N2H4 adsorbed on amorphous SiO2 with 4.1 Si-CH3 per nm², coverage 0.69 per nm², intact / r²SCAN+rVV10 (remark: one small patch, and a learned potential made the glass) / shortest N-H···O hydrogen bond length, from adsorbate H to acceptor O: 2.29 Å / largest adsorption-induced change in N-N bond length: 0.005 Å / maximum change in N–H bond length upon adsorption: 0.003 Å